hafnium titanate [P21/m]
functional: DFT-PBEsol
lowest optical phonon at the zone centre (negative if imaginary): 19.72 cm⁻¹
mean electronic relative permittivity: 3.591
long-wavelength refractive index (mean over directions): 1.895
lab value: HfTiO4 (orthorhombic, Pbcn): refractive index 2.2 (film, at 550 nm, annealed, XPS Hf:Ti 0.38:0.62)

zinc tin antimonide [I-42d], at 1 gigapascals
functional: DFT-PBEsol
lowest optical phonon at the zone centre (negative if imaginary): 39.45 cm⁻¹